HSE predicts that the (11-20) facet of indium manganese gallium fluoride (InMnGaF6) (space group P312, No. 149) (8.1 Å thick film) has a largest single-site spin moment (m_max) of 4.459 Bohr magnetons.

B1WC predicts that lanthanum manganese indium sulfide (La3MnInS7) (space group P63, No. 173) (remark: not the ground state) has a largest single-site spin moment (m_max) of 4.393 Bohr magnetons.

r²SCAN gives a vanadium-for-Sc substitution in 2H-ScCuO2 (1 of 8 replaced) (remark: doubtful: the run may have ended in a false, metastable or unconverged electronic or spin state) a largest single-site spin moment (m_max) of 1.699 Bohr magnetons.

r²SCAN gives scandium nickel fluoride (ScNiF5) (space group C2/c, No. 15) (remark: not the ground state) a largest single-site spin moment (m_max) of 1.764 Bohr magnetons.

GGA-PBEsol gives a (010)-oriented film of magnesium lanthanum iridium oxide (MgLa2IrO6) (~8 Å thick) a largest single-site spin moment (m_max) of 0.465 Bohr magnetons.

r²SCAN gives the (100) surface of Sr3Cr2O8 (space group C2) (4.3 Å film) a largest single-site spin moment (m_max) of 0.795 Bohr magnetons.

r²SCAN gives strontium ruthenium iron oxide (SrRuFeO6) (space group P312, No. 149) a largest single-site spin moment (m_max) of 2.494 Bohr magnetons.

DFT-LDA gives the V_Al (q = 0) defect in Hf-Cr-Ru-Al compound HfCrRuAl (space group F-43m, No. 216) (supercell size: 32 atoms) a largest single-site spin moment (m_max) of 2.796 Bohr magnetons.

optB86b-vdW+SOC predicts that the (101) facet of Mg-Ti-Au compound Mg2TiAu3 (space group P4/mmm, No. 123) (6.0 Å thick film) has a largest single-site spin moment (m_max) of 0.766 Bohr magnetons and a maximum absolute site-resolved orbital moment m_orb of 0.006 Bohr magnetons.

HSE gives antiperovskite tetramanganese nitride (space group Pm-3m, No. 221) a largest single-site spin moment (m_max) of 4.104 Bohr magnetons. Experiment gives it an ordered moment of 0.9 μB (perovskite type, for Mn, Mn(f) site, antiparallel to Mn(e)).

r2SCAN+rVV10 gives La2ScFeO6 (space group P-1) (remark: not the ground state) a largest single-site spin moment (m_max) of 4.051 Bohr magnetons.

r²SCAN predicts that K2NaCuF6 (space group Fm-3m) has a largest single-site spin moment (m_max) of 1.160 Bohr magnetons.